Calculated properties

Formula	System	Functional	Remark	Result
α-cristobalite SiO$_{2}$(101) surface with 4.9 single silanols/nm²	etch step (*O)3SiF + HF(g) + H2O(g) → (*O)2SiF2 + *OH + H2O(g) (HF breaking the Si-O back bond, with H2O as the proton's relay; biaxially strained by -2%), 1.57 nm² surface cell	r²SCAN+rVV10	not checked against measurements	simultaneous adsorption energy of both reactant molecules (below zero when bound) -1.35 eV; E$_{rxn}$ (non-interacting products minus non-interacting reactants) 0.21 eV; energy of the separated products relative to the separated reactants for the best site found -0.49 eV; reaction energy before product desorption (relative to isolated reactants) -0.51 eV
Si(110) surface with each topmost Si atom bonded to one H atom	etch step (*Si)(*SiH)Si(OH)2 + H2O(g) + NH3(g) → (*SiH)Si(OH)3 + *SiH + NH3(g) (H2O breaking the Si-Si back bond, with NH3 as the proton's relay; once the site has reacted with 1 H2O), 1.25 nm² surface cell	HSE06-D3(BJ)//r²SCAN+rVV10 with a CCSD(T) cluster correction	not checked against measurements	simultaneous adsorption energy of both reactant molecules (below zero when bound) -0.89 eV; E$_{rxn}$ (non-interacting products minus non-interacting reactants) -1.55 eV; reaction energy before product desorption (relative to isolated reactants) -1.63 eV; desorption energy of the gas-phase product 0.08 eV
β-Si$_{3}$N$_{4}$(0001) with a NH$_{2}$ coverage of 6.0 nm⁻² and a NH coverage of 6.0 nm⁻²	etch step (*N)2(*NH)SiF + HF(g) + H2O(g) → (*N)2SiF2···*NH2 + H2O(g) (HF adding across the Si-N back bond (to *NH), with H2O as the proton's relay), 1.50 nm² surface cell	r²SCAN+rVV10	not checked against measurements	joint adsorption energy of both molecules prior to reaction, with negative values for bound states -1.44 eV; energy of the separated products relative to the separated reactants 0.07 eV; ΔE from separated reactants to adsorbed products, prior to desorption -0.57 eV; product desorption energy 0.64 eV
Ge(110), with one H on each top Ge atom	etch step (*Ge)(*GeH)2GeF + HF(g) + H2O(g) → (*GeH)2GeF2 + *GeH + H2O(g) (HF breaking the Ge-Ge back bond, with H2O as the proton's relay), 1.36 nm² cell	rev-vdW-DF2//r²SCAN+rVV10	not checked against measurements	simultaneous adsorption energy of both reactant molecules (below zero when bound) -0.89 eV; E$_{rxn}$ (non-interacting products minus non-interacting reactants) 0.00 eV; reaction energy before product desorption (relative to isolated reactants) -0.07 eV; desorption energy of the gas-phase product 0.07 eV
chlorinated rutile TiO2(110), with 2.6 terminal Cl and 2.6 bridging Cl per nm²	etch step *TiCl2 + *O + HF(g) + HF(g) → *TiCl2-F + *O-H + HF(g), where F is shared with Ti (HF splitting its H-F bond over TiCl2 and O, with a second HF as the proton's relay), at a site where one Ti atom starts bonded to O at 1.83, O at 1.84, O at 1.96, O at 2.01, Cl at 2.47, Cl at 2.50 Å, 1.15 nm² cell	r²SCAN+rVV10	not checked against measurements; includes the strain of a crowded layer; sensitive to the slab's thickness	joint adsorption energy of both molecules prior to reaction, with negative values for bound states -1.98 eV
amorphous Si$_{2}$N$_{2}$O with NH$_{2}$, OH and NH surface densities of 1.7, 3.4 and 3.4 nm⁻², respectively	etch step (*NH)2(*O)Si(OH) + H2O(g) + H2O(g) → (*NH)(*O)Si(OH)2 + *NH2 + H2O(g) (H2O breaking the Si-N back bond, with a second H2O as the proton's relay), Si center, neighbors before reaction O (1.62 Å), O (1.66 Å), N (1.70 Å) and N (1.73 Å), scission of the 1.73 Å bond, 1.18 nm² cell	RPBE//r²SCAN+rVV10	not checked against measurements; one patch of a glass that a learned potential made; one site of one small amorphous model; the surface is metastable, as it has a lower form	simultaneous adsorption energy of both reactant molecules (below zero when bound) -0.65 eV; energy of the separated products relative to the separated reactants for the best site found -0.27 eV